Simulation summary

According to r2SCAN, AlNb2B6 (P6/mmm) has a lowest principal value of ρe-ph at 300 K from the r2SCAN functional of 15.23 μΩ cm, a resistivity anisotropy ρ_max/ρ_min (r2SCAN) of 1.49, a phonon-limited resistivity at 77 K from the Ziman formula (r2SCAN) of 1.32 μΩ cm, a phonon-limited (1/ρ)(dρ/dT) at T = 300 K from r2SCAN of 0.455 % per K, an electron transport lifetime τtr at 300 K (Drude model, r2SCAN) of 8.8 fs and a r2SCAN plasma frequency of 5.70 eV.

According to r2SCAN, CsCo2S2 (I4/mmm) has a shear modulus of elasticity of 30 GPa and a modulus of elasticity in tension of 75 GPa.

At the Boltzmann equation in the hybrid HSE06 level, ordered ZnSn0.5Si0.5N2 (Pmn2_1) shows a relative coherence contribution to the lattice thermal conductivity at 300 K (BTE, HSE06) of 0.38 %, an anisotropy factor κ_lat(max)/κ_lat(min) at T = 300 K from the BTE with the HSE06 hybrid functional of 1.26, a LTC in the most thermally resistive direction at 300 K from the phonon Boltzmann equation at the HSE06 level of 34.42 W/m·K, an average phonon linewidth-to-frequency ratio at 300 K from the Boltzmann transport equation with HSE06 of 0.67 %, an average κL at 300 K (HSE06, BTE) of 39.74 W/m·K and a HSE06 mean lattice thermal conductivity κ_lat at 300 K including boundary scattering in 20 nm grains of 4.6 W/m·K.

At the r2SCAN level, the (0001) surface of Mg6HfN2 (P-3m1) shows an electron work function of 3.93 eV.

At the PBEsol level, Tl2In2GaPb5 (P4/mmm) shows a formation energy per atom of 0.01 eV per atom.

At the r2SCAN+rVV10 level, KSc2Te3 (P-3m1) shows a shear modulus of elasticity of 26 GPa and a modulus of elasticity in tension of 65 GPa.

At the r2SCAN+U level, Mn3Sr4O10 (Cmce) shows a largest atom-resolved magnetic moment of 2.53 μB, a μ0M of 0.00 T and an energy advantage of parallel spin alignment over the best alternative arrangement of -23 meV per magnetic atom.

According to G0W0 with spin-orbit coupling, SnBaTl2Te4 (P-42_1c) has a calculated band gap of 0.92 eV.

According to r2SCAN, HgInSbTe (P3m1) has a crystal density of 6.61 g/cm³, a decomposition energy ΔEd (compound minus competing phases) of 14 meV atom⁻¹ and an E_coh of 2.15 eV per atom.

According to phonons alone in r2SCAN, at 300 K, Pt10CsAs3 (Amm2) has an electron λ_mfp (300 K, r2SCAN) of 4.7 nm.

According to r2SCAN, a (010)-oriented WSrON2 surface (Pna2_1) has a surface energy σ of 1.46 J/m2.

At the Boltzmann equation in PET-MAD, on a structure that the potential relaxed and DFT didn't level, Nb2CaO4 (Pmm2) (temperature: 300) shows a mean phonon thermal conductivity κph at 300 K from the Peierls-Boltzmann equation with a learned interatomic potential of 25.49 W/m·K, a lattice thermal conductivity along the most conductive direction at 300 K from the Boltzmann transport equation with a machine-learned potential of 39.07 W/m·K, a lowest principal lattice thermal conductivity (LTC) at 300 K from a phonon BTE calculation with a machine learning potential (MLP) of 9.66 W/m·K, an anisotropy factor κ_lat(max)/κ_lat(min) at T = 300 K from the BTE with MLIP force constants of 4.05, a κL,avg (300 K, isotopically pure, BTE, MLIP) of 25.83 W/m·K and an average fractional linewidth Γ/ω at T = 300 K from the phonon BTE with an ML potential of 0.67 %.